Within DFT-LDA, KInBr3 (R3) is found to have a hole mass (harmonic mean over directions) of 0.963 m_e.